Computed values

With DD-r2SCANH with spin-orbit coupling, we obtain for WAlO4 (C2/m) a calculated energy gap of 2.84 eV.
With r2SCAN+U, we obtain for NiTcO3 (R-3) a volumetric mass density of 6.51 g cm⁻³.
Calculations on Al8Co4Mn (I4/mmm) with r2SCAN yield an enthalpy of formation of -0.31 eV per atom.
With DD-r2SCANH with spin-orbit coupling, we obtain for WZnSr2O6 (C2/m) a calculated energy gap of 5.39 eV.
Calculations on Li7Ge2O6F3 (Cmc2_1) with r2SCANh yield a calculated minimum direct band gap of 5.81 eV, a volumetric mass density of 3.13 g cm⁻³ and a ΔE vs. competing phases of 16 meV/atom.
Calculations on InHf (P4/mmm) (without spin polarization) with r2SCAN yield a volumetric mass density of 11.41 g cm⁻³, a cohesive energy of the solid of 4.64 eV per atom and a N(E_F) of 0.53 per eV per atom.
Calculations on Ga2Re3B2 (Cmmm) (without spin polarization) with PBE yield an enthalpy of formation of 0.09 eV per atom.
Calculations on RbGdF4 (P4/mmm) with r2SCAN yield an enthalpy of formation of -3.92 eV per atom.